DFT results

compound & system & method & remark & result \\
\hline
NH₂/NH-terminated amorphous Si₃N₄ (4.3 NH₂/nm², 4.3 NH/nm²) & reaction N-[C4H8O]* + Mo(NtBu)2(NMe2)2 → N-Mo(NtBu)2(NMe2)* + [C4H8O]NMe2* (Mo(NtBu)2(NMe2)2 = bis(tert-butylimido)bis(dimethylamido)molybdenum) at a full inhibitor layer of butanal (bound by butanal → C4H8O*; 0.9 per nm²), 1.16 nm² cell & optB88-vdW//r2SCAN+rVV10 & not checked against measurements; from a constrained structure, not a true saddle; its edge-sharing tetrahedra may be unusually reactive; one patch of a glass that a learned potential made; the slab has a lower form & transition-state energy (relative to the separated reactants) 3.68 eV \\
amorphous Al2O3 & reaction Al-O + H2O → Al-OH + H-O of one molecule with one Al-O bond, at one 1.78 Å bond picked as typical, with the attacked Al bonded to 5 O, and the leaving O to 3 Al at angles of 129° and 136° to the bond & r2SCAN on r2SCAN+rVV10 geometries & barely checked against measurements; a learned potential made the glass; other bonds change too; probably about 0.2 eV too low, to judge by coupled cluster on molecules; the search is unsure in glasses with a metal; the attacked bond doesn't fully break; a higher saddle may lie on the way & transition-state energy (relative to the free gas and the empty glass) 1.82 eV \\
W(110) (clean surface) & reaction Mo(CO)6 → Mo(CO)5* + CO* at a full inhibitor layer of 1,2,4-triazole (bound by triazole → C2H3N3*; 2.7 per nm²), 1.48 nm² cell & rev-vdW-DF2//r2SCAN+rVV10 & not checked against measurements; an unconfirmed saddle & transition-state energy (relative to the separated reactants) -0.70 eV; shift of the transition-state energy by the inhibitor (inhibited less uninhibited surface, each at its best site) 4.15 eV \\
Ru(0001) (clean surface) & reaction [C4H9S]* + RuCp2 → C5H5* + [C4H9S]Ru(C5H5) (RuCp2 = bis(cyclopentadienyl)ruthenium) at a full inhibitor layer of butanethiol (bound by BuSH → C4H9S* + ½ H2; 5.7 per nm²), 1.57 nm² cell & r2SCAN+rVV10 & not checked against measurements; a higher saddle may lie on the way; an inhibitor lifts off the surface, over an unknown barrier; from a constrained structure, not a true saddle; includes a rearrangement of the surface; the top may be a constrained point on the way into the layer & transition-state energy (relative to the separated reactants) 3.68 eV; activation barrier (from the adsorbed state) 4.19 eV \\
a-SiO₂ slab with 4.1 surface OH per nm² & reaction [C2F3O2]* + Ru(tmm)(CO)3 → [C2F3O2]Ru(tmm)(CO)2* + CO (Ru(tmm)(CO)3 = tricarbonyl(trimethylenemethane)ruthenium) at a full inhibitor layer of CF3COOH (bound by CF3COOH + OH* → C2O2F3* + H2O; 3.4 per nm²), less one molecule per cell,, 1.45 nm² cell & optB88-vdW//r2SCAN+rVV10 & not checked against measurements; an unconfirmed saddle; one patch of a glass that a learned potential made; the slab has a lower form & transition-state energy (relative to the separated reactants) 0.90 eV; activation barrier (from the adsorbed state) 1.71 eV \\
a-HfO₂ slab with 6.7 surface OH per nm² & reaction [C5H9O2]* + Hf(NMe2)4 → NMe2* + [C5H9O2]Hf(NMe2)3* (Hf(NMe2)4 = tetrakis(dimethylamido)hafnium) at a full inhibitor layer of pivalic acid (bound by tBuCOOH + OH* → C5H9O2* + H2O; 3.3 per nm²), less one molecule per cell,, 1.19 nm² cell & HSE06-D3(BJ)//r2SCAN+rVV10 & not checked against measurements; from a constrained structure, not a true saddle; one patch of a glass that a learned potential made & transition-state energy (relative to the separated reactants) -0.27 eV; activation barrier (from the adsorbed state) 0.86 eV \\